Task: estimate the HSE06 result for MnMgCs₂F₆ [R3m, rhombohedral].
Answer: calculated E_g 6.07 eV